First-principles data

cubic BaCaMgMoO6 (space group F-43m, No. 216) by PET-MAD-S 1.6 (machine-learned potential) (remark: doubtful: the cell and its end members may not have kept one structure) -> formation energy referenced to the Fm-3m phases of Ba2MgMoO6 and Ca2MgMoO6 19.49 meV atom⁻¹